Ni2Cu (I4/mmm), biaxially strained by +2% in the (001) plane | DFT-PBE | density of states N(E) averaged over approximately E_F ± 0.2 eV 1.390 states/eV per atom | average band velocity magnitude at E_F 2.276 10⁵ m/s | degree of spin polarisation around E_F -71.05 % | maximum atom-resolved spin moment 0.502 μB